At the transition-state theory on rev-vdW-DF2//r2SCAN+rVV10 level, the reaction O-H* + Hf(OiPr)4 → O-Hf(OiPr)3* + iPrOH (Hf(OiPr)4 = tetraisopropoxohafnium) on non-crystalline SiO2 with 4.1 surface OH groups per square nanometer (1.45 nm² cell, gas at 10 Pa) (remark: not checked against measurements; one patch of a glass that a learned potential made; the slab has a lower form) shows a −k_B d ln k_des/d(1/T) of the gaseous product at 250 °C of 0.73 eV and a common logarithm of k_des in s⁻¹ for the volatile product at 250 °C of 10.6.